Computed values

According to rev-vdW-DF2, Al(CH3CH(CH2)CH3)3F(ads) on aluminum-terminated γ-TiAl(110) (remark: this method missed its lab check) has a formation energy taking Al(s), CH4(g), HF(g) and H2(g) as the reference states of 4.61 eV.

At the ωB97M-V//r2SCAN+rVV10 level, AlMe2Cl adsorbed on bare β-Si3N4(0001) (coverage 0.67 per nm², intact) (remark: not checked against measurements; counts from the monomer, though the vapour can be largely dimers; the surface is metastable, as it has a lower form; at best metastable, as a reacted form is lower in r2SCAN+rVV10) shows an E_ads (negative for stable adsorption) of -4.22 eV.

According to CCSD(T)//ωB97X-D3(BJ), H atom loss from gas-phase CF3CH=CF2 to form CF3CCF2 (parent molecule: 1,1,3,3,3-pentafluoropropene) (remark: not checked against measurements) has a bond dissociation energy D_0 of 5.07 eV.

At the rev-vdW-DF2 level, the reaction CH3NH2* → CH3* + NH2* on Mo(321) (remark: not checked against measurements) shows a reaction energy relative to isolated adsorbed species, without coadsorbate interactions of -1.75 eV.

At the r2SCAN meta-GGA level, sodium diffusing interstitially in NiSi in Pnma, no. 62 (lattice constants ordered as b < a < c) shows a QTAIM (Bader) net atomic charge of Na at the saddle point of 0.75 e, a magnetic moment of Na at the transition state of 0.0 Bohr magnetons, a defect relaxation volume in the saddle-point configuration of 22.4 Å^3, a d_min(Na-Ni) at the TS of 2.34 Å and a d_min(Na-Si) at the TS of 2.45 Å.

At the HSE06 hybrid DFT level, a carbon substitutional on oxygen next to a fluorine substitutional on oxygen in monoclinic Ga2O3 (charge 0, spin 1/2, on the O site with 3 Ga at a mean 1.91 Å and the O site with 3 Ga at a mean 1.87 Å, about C1 symmetry, nucleus: Ga with 1 C at 1.88 Å and 3 O at 1.92 to 1.99 Å, 1.88 Å from the atom with the most spin) (remark: this charge is never the stable one) shows a C_Q(⁶⁹Ga) of -73.4 MHz, a quadrupolar asymmetry parameter η_Q of 0.30, a N↑ − N↓ in the atom's Voronoi cell of 0.009 electrons, a site-projected net spin of s character (PAW sphere) of -0.013 electrons, a site-projected net spin of p character (PAW sphere) of 0.001 electrons and a d-orbital spin population in the atom's PAW sphere of 0.012 electrons.

According to transition-state theory on r2SCAN+rVV10, the reaction O-H* + Hf(NO3)4 → O-Hf(NO3)3* + HNO3 on amorphous WO3, OH coverage 4.1 nm⁻² (native WOx model) (1.46 nm² surface unit cell, gas-phase pressure of 10 Pa) (remark: this method missed its lab check on sticking probabilities; a higher saddle may lie on the way; an upper limit; no saddle was found; one patch of a glass that a learned potential made; the path is probably at a poor site) has a log10 γ (γ = reaction probability per collision) at 250 °C of 0.0.

At the rev-vdW-DF2 level, adsorbed pyridine on the bare Ru(0001) surface (adsorbed without dissociation, 0.99/nm²) (remark: the same calculation in r2SCAN+rVV10 missed its lab check) shows an E_ads (negative for stable adsorption) of -2.45 eV.

At the PBE0-D3(BJ) on r2SCAN+rVV10 geometries level, the reaction B-O + H2O → B-OH + H-O of one molecule with one B-O bond in borophosphosilicate glass (BPSG) with 3 B and 2 P atoms per 14 Si atoms (Si28B6P4O75 cell) (lowest value found among bonds of this type) (remark: the same calculation in r2SCAN+rVV10 missed its lab check on reaction energies; the glass is a bond-switching model) shows a Δ_rE relative to the infinitely separated molecule and glass, negative if exoergic of -0.85 eV.

According to HSE06 hybrid DFT, sodium at an interstitial site in rhombohedral AlF3 (μ_i = μ_i(pure element) for every species) (remark: a lower state may be missing; not checked against measurements) has an E_form (E_F at midgap) of -1.85 eV, a most stable charge state with the Fermi level at midgap of 1 e and a defect formation energy of the +1 charge state for E_F at the valence band edge of -7.12 eV.

At the HSE06-D3(BJ)//r2SCAN+rVV10 level, the reaction Si* + F* + H2(g) → SiH* + HF(g) at a top Si atom (originally bonded to 3 O and 1 F) on F-covered α-cristobalite SiO2(101), 4.9 F per nm² (1.63 nm² surface cell) (remark: not checked against measurements) shows an energy change on ligand uptake of 1.27 eV.

According to PBEsol + Boltzmann transport with a constant mean free path, LaNiBN in P4/nmm (r2SCAN structure) (remark: the same calculation in r2SCAN missed its lab check) has a Hall carrier concentration n_H at 295 K (from the magnitude of the mean R_H) of 2.87 ×10²² cm⁻³ and a carrier Hall mobility normalised to a mean free path of 1 nm at 295 K of 1.80 cm²/Vs.